Calculated properties

Compound  Space group  System  measured  Method  Result
Pt15VSe16  Fmm2  -  -  DFT (r2SCAN)  modulus of rigidity 24 GPa; Young's modulus 66 GPa
InAcSr  P6₃/mmc  -  -  DFT (r2SCAN)  modulus of rigidity 21 GPa; Young's modulus 51 GPa
SnS₂  P2₁/c  -  -  rev-vdW-DF2  volume 27.2 Å³/atom
Al₄Mo₂Tb  I4/mmm  -  -  DFT (r2SCAN)  heat of formation -0.42 eV per atom
CoMgSm  Cmcm  (150) surface  -  DFT (r2SCAN)  specific surface energy 1.02 J m⁻²
Ag₂BaS₂  P3̄m1  H interstitial (Hᵢ)  -  the study of a defect (r²SCAN, against HSE06's band edges)  defect formation energy E_f (EF at midgap, most favorable chemical potentials) 1.21 eV
AlCdBO₄  I4̄  -  -  G0W0 with spin-orbit coupling  calculated electronic band gap 5.97 eV
CoGa7Mo8O32  Fmm2  -  -  r²SCAN+U  heat of formation -1.98 eV per atom
AlYS₃  Ama2  (010) surface  -  r²SCAN+rVV10  ionisation energy 7.20 eV
Lu2Ru2O7  Fd-3m  -  -  DFT (r2SCAN)  heat of formation -2.42 eV per atom
rhombohedral BiAlO3  R3c  -  -  rev-vdW-DF2  net magnetic moment μ 0.00 Bohr magnetons per atom
Lu₅S₂  C2/c  -  -  DFT (r2SCAN)  surface energy γ of the lowest-energy face in its most stable termination 0.84 J m⁻²; work function Φ for the most stable facet and termination 2.70 eV
GeSiSe₃  C2/m  -  -  optB86b-vdW  net magnetic moment μ 0.00 Bohr magnetons per atom
Er4SiSe3  I4/mmm  -  -  r²SCAN+rVV10  volume 23.0 Å³/atom
wurtzite ZnO  P63mc  -  electron mass = 0.27 m_e (mean value)  DFT (r2SCAN)  electron density-of-states effective mass 0.20 m₀; valence-band DOS effective mass 2.95 m₀; minimum energy separation to the next conduction band for states near the CBM 4.49 eV; minimum directional electron effective mass 0.20 m₀; electron effective mass in the heaviest direction 0.21 m₀; abs(Ec↑ − Ec↓) 0.00 eV
BaRb₄I₆  R3̄c  -  -  r²SCAN+rVV10  heat of formation -1.78 eV per atom
Ni₆Sc₃Ge₂  Im3̄m  -  -  r²SCAN, from the Fermi surface  average plasma frequency 1.68 eV
stannite SnHgCu₂S₄  -  Mg interstitial (Mgᵢ)  -  the study of a defect (r²SCAN, against HSE06's band edges)  defect formation energy E_f (EF at midgap, most favorable chemical potentials) 2.34 eV; ΔEf of the interstitial (EF at mid-gap, μ of the pure element) -0.75 eV
Pt₈RhRe₂  C2/m  -  -  BEEF-vdW  calculated electronic band gap 0.00 eV
Au2Ga2Sb  P-3m1  -  -  DFT (r2SCAN)  bulk modulus 79 GPa
Al₅NiY  P4/mmm  (112) surface, slab: large  -  DFT (r2SCAN)  H adsorption energy (r2SCAN) -0.50 eV
GaY₂Ge₂  Immm  (121) surface  -  DFT (r2SCAN)  specific surface energy 1.00 J m⁻²
Bi₄Cd₃As₂  P1̄  (001) surface  -  r²SCAN+rVV10  vacuum work function 4.06 eV
Zn3Al2Se6  R3  -  -  r²SCAN+rVV10  modulus of rigidity 26 GPa; Young's modulus 67 GPa